DFT results

According to r²SCAN, CaRh2GaGe in P4/nmm has an average Bader volume per Ca atom of 13.3 Å3, an average Bader volume per Rh atom of 21.6 Å3, an average Bader volume per Ga atom of 15.5 Å3 and an average Bader volume per Ge atom of 16.9 Å3.
At the r²SCAN level, Au2Si in Pna21 shows an average Bader volume per Au atom of 21.3 Å3 and an average Bader volume per Si atom of 12.5 Å3.